Computed values

Formula, Symmetry, System, Method, Remark, Result
vanadium nitride (V4N), "Pm-3m, cubic", -, HSE06, -, V/N 11.7 Å³/atom
intermetallic TiTa3Co7Cu, "P3m1, trigonal", "Co-site Ni (next to 6 Co), 1 in 21", PBEsol, -, substitutional energy 0.06 eV
strontium copper oxide (SrCu3O4), "Pm-3n, cubic", "Cu-site Sb, 1 in 12", HISS, -, N(E) within ~0.4 eV of E_F 0.237 states/eV per atom
Ga3As2Sb, "P-4m2, tetragonal", "neutral Ga-on-As antisite (site 1 of 3), 24-atom cell, from the pure elements", PBEsol, -, E_f 1.46 eV
HfZr3S7Se, "P3m1, trigonal", "Zr-site La (site 1 of 3), 1 in 9", HSE06+D3(BJ), doubtful: it includes the strain energy of another functional's geometry, substitutional energy 1.06 eV
InGa2B2P5, "R3m, rhombohedral", -, HSE06, -, a-axis lattice constant 3.651 Å; lattice parameter c 45.93 Å; density 4.046 g/cm³; average nearest-neighbor distance ⟨d_NN⟩ 2.149 Å; shortest interatomic distance d_min 1.947 Å
Hf2ZrTiGe4O16, Pmm2, -, WC, doubtful: it includes the strain energy of another functional's geometry, formation energy -2.48 eV per atom
francium niobium bromide (Fr2NbBr6), "Fm-3m, cubic", "(110) surface plane, 7.6 Å film", PBEsol, -, electron work function 4.23 eV
nickel carbide (Ni3C), "R-3c, rhombohedral", "Ni-site Pd, 1 in 24", r2SCAN, -, a-axis lattice constant 4.575 Å; lattice parameter c 12.88 Å; average distance from the dopant site to its 2 nearest neighbors 2.022 Å; change in cell volume per atom 1.698 %
niobium palladium platinum germanide (Nb4PdPt3Ge4), "Pm, monoclinic", -, r²SCAN+SOC, -, V/N 16.0 Å³/atom
calcium tin oxide (Ca2SnO4), "Pbam, orthorhombic", "Sn-site Cd, 1 in 4", WC, "doubtful: the moment doesn't fit the electron count, so bands are partly filled on this k-mesh", total magnetization of the cell 1.507 μB; largest atomic spin magnetic moment 0.217 μB
Si6Ge5S, Pm, middle pair, PET-OMat-S (machine-learned potential), -, binding energy E_b of the defect pair (negative for attraction) 0.166 eV
intermetallic Fe2CuAl3, "P4/mmm, tetragonal", -, LDA, doubtful: it includes the strain energy of another functional's geometry, formation energy -0.36 eV per atom
MnSn4Te2Se3, "Cm, monoclinic", -, revTPSS, -, largest atomic spin magnetic moment 4.287 μB
PdAuAg4, C2/m, "(100) surface, 12.8 Å film", PBEsol, doubtful, electron work function 4.39 eV
lanthanum aluminum germanide (La2Al2Ge), "Cmcm, orthorhombic", "(100) surface plane, 6.1 Å film", r2SCAN, "doubtful: the cells may differ in a second way, such as a distortion that only some of them made, so their differences needn't come from the stated change", film thickness (nucleus to nucleus) 4.329 Å